r2SCAN predicts that Pd₃Cu₃Al₂ (Pmmm) has a density of states at the Fermi level of 0.26 per eV per atom.
r2SCAN predicts that Cr3N (C2221) has a density of states at the Fermi level of 0.41 per eV per atom.
r2SCAN predicts that ZrAg₂Zn (F-43m) has a density of states at the Fermi level of 0.39 per eV per atom.
r2SCAN gives Co₅Ni₆Pd (Cmmm) a density of states at the Fermi level of 0.72 per eV per atom.
r2SCAN predicts that CaNiIrSi2 (I-4m2) has a density of states at the Fermi level of 0.41 per eV per atom.
r2SCAN gives YPtGe (Pnma) a density of states at the Fermi level of 0.39 per eV per atom.
r2SCAN predicts that SrMgPt2Ga2 (P-3m1) has a density of states at the Fermi level of 0.38 per eV per atom.
r2SCAN gives Mg3Pd (Cmcm) a density of states at the Fermi level of 0.35 per eV per atom.
r2SCAN gives Nb₅Mo₄Au (P4/mmm) a density of states at the Fermi level of 0.87 per eV per atom.
r2SCAN predicts that SrIrAl₂ (Cmcm) has a density of states at the Fermi level of 0.41 per eV per atom.
r2SCAN predicts that Sc₄ZnC₂Sb (P-6m2) has a density of states at the Fermi level of 0.37 per eV per atom.
r2SCAN predicts that InGa₃ (Fm-3m) has a density of states at the Fermi level of 0.38 per eV per atom.